## wurtzite gallium nitride, pair made of P substituting for N and Mn substituting for Ga, q = +1, point group Cs, approximately C_3v
RPBE at r2SCAN's lattice results
P–Mn bond length at the defect: 2.166 Å